crystal; space group; case; functional; remark; relative energy ΔE (FM start = 0) [meV per Fe atom]
CuFeCoSnGe; Pmma; spins up-up-down-down; DFT-r2SCAN; doubtful; 39.58
tetragonal Bi₂Fe; I4/mcm; udud magnetic order; DFT-r2SCAN; doubtful; 171.6
cubic FeKO₃; Pm-3m; 120° spiral spin structure; DFT-PBEsol; doubtful; 204.3
cubic Fe₃MgO₄; Pm-3m; UUD spin structure; DFT-PBEsol; doubtful; 176.5
tetragonal AlFeIr₆; P4/mmm; UUD spin structure; DFT-PBEsol; doubtful; -13.20
orthorhombic Br₄FeNa₂; Cmmm; UUD spin structure; BLYP; doubtful; 23.15
FeIr2; C2/m; spins up-up-down; DFT-r2SCAN; doubtful; -19.02
rhombohedral Al₃FeZr₂; R-3m; noncollinear tetrahedral spin configuration; DFT (LDA); doubtful; 1.779
NaFeH3; P63/mmc; spins up-down-up-down; r2SCAN+SOC; doubtful; 76.35
cubic Fe; Fm-3m; up-up-down-down antiferromagnetic order; DFT-r2SCAN; doubtful; 229.9
tetragonal Fe₂InTi; P4/mmm; up-up-down-down antiferromagnetic order; DFT (LDA); doubtful: it includes the strain energy of another functional's geometry; 6.652
D019 Fe₃Ga; P6₃/mmc; 120° spin configuration; DFT-HSE06; doubtful; 425.3
rhombohedral Fe₃Ge₂; R-3m; 120° spin configuration; DFT-r2SCAN; doubtful; 300.6